## barium telluride (100) covered by SmRh(100)
r2SCAN+rVV10 results
shortest distance across: 2.76 Å
interface dipole: 1.16 eV

## Zr₃In contact to AlGaN₂(101̄0)
r2SCAN with HSE06 band edges results
remark: this method failed its lab check
electron barrier: 1.46 eV
hole barrier: 2.72 eV

## indium contact to zinc oxide (101̄0)
r2SCAN with HSE06 band edges results
remark: this method failed its lab check
electron barrier: 0.01 eV
hole barrier: 2.49 eV
lab value: In on ZnO: Schottky barrier for electrons 0.3 eV (300 K, n-type)

## largely disordered MgY on amorphous Al2O3 with 4.5 O/nm² between them
r2SCAN meta-GGA results
remark: a learned potential made the glass; this method failed its lab check
effective work function: 3.138 eV